{"formula": "Li1 Pu3 S8 Sc3", "sg": "No. 166", "xc": "r2SCAN", "in-plane (ab) electron effective mass [m_0]": 2.7, "c-axis electron effective mass [m_0]": 6.2}
{"formula": "Zn3 Zr1", "sg": "No. 194", "xc": "r2SCAN", "heat of formation [eV per atom]": -0.3}